Calculated properties

formula, system, theory, remark, segregation energy from its most stable site in bulk Cu (negative if bound) (most stable site) [eV]
Cl at the Σ11 (113)[1-10] STGB in fcc Cu, 1.18 solute atoms per nm², r²SCAN, this method missed its lab check, -0.51